| Formula | Symmetry | Method | Result |
|---|---|---|---|
| V3S2 | I4/mmm | HSE06+D3(BJ) | density of states within about 0.2 eV of the Fermi level 0.522 states/eV per atom |
| CdZn3O4 | I-42m | DFT-HSE06 | formation energy -1.39 eV/atom |